{"formula": "MgPdF4", "sg": "Cmmm", "xc": "HSE06", "calculated VBM–CBM gap [eV]": 3.96}
{"formula": "Zr3Au2Zn9", "sg": "Immm", "xc": "r2SCAN", "formation energy from the elements [eV/atom]": -0.33}
{"formula": "C16H14I2N2", "sg": "P2_1/c", "xc": "r²SCAN+rVV10", "formation energy from the elements [eV/atom]": 0.06}
{"formula": "RbTlGeOSe2", "sg": "C2/m", "xc": "r²SCAN+rVV10", "electron effective mass [m_0]": 0.92}